Computed values

Within r2SCAN, Mg₈Tl (space group #139) is found to have a magnetic moment per atom of 0.0 Bohr magnetons per atom.

Tb₂Te₃ (space group #70) was studied in r²SCAN+rVV10 (remark: 4f moments left out), where its magnetic moment per atom equals 0.0 Bohr magnetons per atom.